1. one F atom replacing one O atom in amorphous In-Ga-Zn oxide (In:Ga:Zn atomic ratio 1:3:6), site: O, original bonds: O–Ga 1.82 Å, O–Ga 1.90 Å, O–Zn 2.02 Å: HSE06 (relaxed in HSE06) (remark: a learned potential made the glass; not checked against measurements; one site in one model; a lower form of another sort isn't counted) (-1/+1) defect level below the bottom of the conduction band -0.50 eV
2. aqueous GeH₃-SiH₃ + HF₂⁻ reaction (Ge–Si cleavage, SiGe cluster model), adduct-free direct pathway, 1 M etchant, 3 added explicit waters: r2SCAN-D4/SMD//B3LYP-D4 (remark: this method missed its lab check) Gibbs energy change ΔG for forming the prereaction complex from the separated reactants at 25 °C 25.9 kJ mol⁻¹, free-energy barrier from the separated reactants for Ge–F bond formation and Ge–Si bond cleavage with hydrogen transfer at 25 °C 159.5 kJ mol⁻¹, Gibbs energy ΔG of the post-reactive complex relative to the reactants at infinite separation (25 °C) 20.2 kJ mol⁻¹
3. Zr2Ni2Sn in P4/mbm: DFT (r2SCAN) (remark: not checked against measurements; the lattice has imaginary phonons at 295 K in one or more functionals) S_F, summed over both spins 18.3 Å⁻², ⟨v_F⟩ 4.61 ×10⁵ m/s, Fermi-level DOS per atom 0.453 states/(eV atom)
4. Pca2₁ Hf₀.₅Zr₀.₅O₂:N (6.25% anion-site substitution, 3.12% of O sites vacant for charge compensation), zero stress, one Hf₁₆Zr₁₆O₅₈N₄ special quasirandom structure (SQS): hybrid DFT (HSE06) one third of the trace of the static dielectric tensor at fixed strain 26.8, static dielectric constant along the long a axis at fixed strain 21.0, static dielectric constant along b at fixed strain 26.6, static dielectric tensor component ε_33 at fixed strain, with 3 along the polar axis c 32.9
5. N(CH₃)₂(ads) on θ-phase CuAl₂(001), Al termination, periodic surface cell of 1.46 square nanometres: r2SCAN+rVV10//rev-vdW-DF2 (remark: not checked against measurements) E_f/adsorbate (mean) at 0.7 per nm², gas references CH₄, NH₃ and H₂ 0.89 eV, E_f/adsorbate (mean) at 1.4 per nm², gas references CH₄, NH₃ and H₂ 1.02 eV, E_f/adsorbate (mean) at 2.1 per nm², gas references CH₄, NH₃ and H₂ 0.99 eV, E_f/adsorbate (mean) at 2.7 per nm², gas references CH₄, NH₃ and H₂ 1.08 eV, E_f/adsorbate (mean) at 3.4 per nm², gas references CH₄, NH₃ and H₂ 1.05 eV, E_f/adsorbate (mean) at 4.1 per nm², gas references CH₄, NH₃ and H₂ 1.07 eV
6. substitutional fluorine impurity (F_O) in an amorphous oxide of In and Zn in the atomic ratio 1:1, O site, original bond lengths 1.95 Å (Zn), 2.05 Å (In), 2.11 Å (In), Fermi energy at the CBM, relative to ½F₂ and ½O₂: HSE06 (relaxed in HSE06) (remark: a learned potential made the glass; not checked against measurements; one site in one model) formation energy of the defect in the +1 charge state -1.29 eV
7. gas-phase NH₃ activation by Pt(CH₃)₂ through oxidative addition to yield PtH(CH₃)₂(NH₂): transition-state theory with Eckart tunneling on CCSD(T)//ωB97X-D3(BJ) (remark: the same calculation in ωB97M-V missed its lab check on rates; may be far slower at low pressure; its basis overbinds saddles with such heavy atoms, so the barrier is probably too low) common logarithm of the high-pressure limiting rate coefficient in cm³ molecule⁻¹ s⁻¹ at 100 °C -21.5, common logarithm of the high-pressure limiting rate coefficient in cm³ molecule⁻¹ s⁻¹ at 200 °C -19.8, common logarithm of the high-pressure limiting rate coefficient in cm³ molecule⁻¹ s⁻¹ at 300 °C -18.6, common logarithm of the high-pressure limiting rate coefficient in cm³ molecule⁻¹ s⁻¹ at 400 °C -17.8
8. pristine (101) facet of anatase TiO₂, reaction Ti(hfac)2* + Hhfac(g) → Ti(hfac)3* + H* (on O) at a top Ti atom (originally bonded to 5 O), in-plane supercell area: 1.55 nm2: rev-vdW-DF2//r2SCAN+rVV10 (remark: not checked against measurements; a state may be metastable; crowded by its periodic images; the last uptake includes an O atom's return to its site) reaction energy ΔE for taking up the ligand -1.14 eV